Simulation summary

Formula  Space group  System  Method  Remark  Result
monoclinic Co2PtPdO4  P2/m  under biaxial strain of +0.75% in the (010) plane  DFT-PBE  doubtful  electronic density of states near the Fermi level (within about 0.2 eV) 0.206 states/eV per atom
monoclinic ordered Sn0.375Si0.625  C2/c  -  PET-OMAD-S (machine-learned potential)  -  isotropic shear modulus μ (Hill approximation) 31.69 GPa; E_VRH 81.50 GPa; Poisson's ratio (Voigt–Reuss–Hill average) 0.286; empirically estimated Vickers hardness 4.785 GPa; isotropic aggregate VP 5.056 km s⁻¹; polycrystalline shear wave velocity 2.768 km s⁻¹
Co5CrO8  R-3m  -  DFT-r2SCAN  -  largest on-site spin moment 2.810 μB
PdNiSi2  Pmc21  -  DFT-PBE  -  E_form -0.51 eV per atom